CsScS2 [R-3m] by AK13 → directionally averaged hole effective mass (harmonic mean) 0.867 m0
21R-carborundum [R3m], uniaxial [1-100] strain of -3% by DFT (r2SCAN) → theoretical VBM–CBM gap 1.77 eV; vs experimental value: unstrained SiC (21R, R3m): band gap 2.86 eV (exciton energy gap, at 4.2 or 6 K)
YSn3N4 [P6_3/mmc] by r²SCAN+SOC → average volume per atom 14.5 A^3/atom
Eu4Sb2O [I4/mmm], biaxial ε∥ = +1.6%, (001) plane by DFT (PBEsol) (remark: doubtful: the average over energy may be far from the value at the Fermi level itself, and can even change the other way) → density of states within about 0.2 eV of the Fermi energy 1.084 states/eV per atom
B1 yttrium monocarbide by SevenNet-l3i5 (machine-learned potential) → relative energy vs. the Cmcm polymorph 23.94 meV per atom
Co5Ni2Si2Ge2 [P3m1] by revTPSS → theoretical VBM–CBM gap 0.00 eV
InAlTeS2 [Cm] by HSE06+D3(BJ) (remark: doubtful: it includes the strain energy of another functional's geometry) → ΔEf -0.75 eV/atom
Co2NiCu3Sn2 [Pm] by DFT (r2SCAN) → density of states within about 0.2 eV of the Fermi energy 0.543 states/eV per atom, degree of spin polarisation around EF -29.49 %, maximum site-projected spin moment 1.599 μ_B
Ru2Co2Ag [I4mm] by DFT (r2SCAN) (remark: doubtful) → average volume per atom 13.3 A^3/atom
silicon(IV) selenide [P-3m1] by PBEsol+D3(BJ) → theoretical Eg^dir 1.200 eV
Tl2MnSnTe4 [I-42m], biaxial ε∥ = -2%, (001) plane by DFT (r2SCAN) → theoretical VBM–CBM gap 0.63 eV
AuIn2 [Fm-3m], uniaxial [111] strain of -0.75% by DFT (LDA) → density of states within about 0.2 eV of the Fermi energy 0.345 states/eV per atom, Fermi velocity averaged over the Fermi surface 11.56 10⁵ m/s
CsUZrTe5 [Pmma], +0.75% shear strain between [001] and [010] by DFT (PBEsol) → density of states within about 0.4 eV of the Fermi energy 0.885 states/eV per atom, degree of spin polarisation around EF 69.16 %, maximum site-projected spin moment 1.784 μ_B, strain energy 0.059 meV per atom, shear stress τ 0.076 GPa
Pb3SiO [Pm-3m] by revTPSS → density of states within about 0.2 eV of the Fermi energy 0.224 states/eV per atom
AgCu2O4 [Imma], (010) plane strained biaxially by -1.5%, remaining dimensions unchanged by rSCAN → density of states within about 0.4 eV of the Fermi energy 0.434 states/eV per atom
Co2Cu3 [R-3m] by DFT (PBEsol) → lowest optical-branch frequency at the BZ center (negative for an imaginary mode) 74.30 cm⁻¹
CaPdCuGa2 [I-4m2] by PBEsol+DMFT → long-time d-shell moment in the paramagnet (maximum over sites) 0.013 μ_B, maximum instantaneous local moment of a d shell 0.672 μ_B, mass enhancement m*/m 1.004
MnFe5Pt2 [Pmmm] by BLYP (remark: doubtful: it includes the strain energy of another functional's geometry) → ΔEf -0.10 eV/atom
SrPb2Te2Se [Immm] by DFT (r2SCAN) → B0 42 GPa
C14H4I6N4 [P-1] by optPBE-vdW (remark: doubtful) → effective mass of electrons 5.46 m0
Nb2Si2CGe3 [Cmm2] by DFT (LDA) → density of states within about 0.2 eV of the Fermi energy 0.621 states/eV per atom
CoPt2Pd [P4/mmm], with the lattice vectors of CoPt2Ni by DFT (PBEsol) (remark: doubtful) → magnetocrystalline anisotropy K per atom (K > 0 for an easy axis) 1.197 meV per atom, uniaxial magnetocrystalline anisotropy constant Ku (positive for easy axis) 14.90 MJ/m³
bismuth monotelluride [Fm-3m], biaxial ε∥ = +1.5%, (001) plane by GFN1-xTB (tight binding) → strain energy 9.298 meV per atom, mean in-plane stress (negative in compression) 3.069 GPa
NiZrO3 [R-3], on the lattice of NiTiO3 by DFT (PBEsol) → maximum site-projected spin moment 1.509 μ_B